{"formula": "C4SiTa2Zr", "sg": "No. 160", "xc": "LAK", "density of states within about 0.2 eV of the Fermi energy [states/eV per atom]": 0.182}